Calculated properties

1. [VOF$_2$(H$_2$O)$_3$] dissolved in water, distorted octahedral, S = 1/2: ωB97M-V/SMD//B3LYP-D4 with no outer waters Wiberg bond order from V to F 0.51, Wiberg bond order from V to oxo 2.02, lowest Wiberg bond order from V to water 0.12, highest Wiberg bond order from V to water 0.31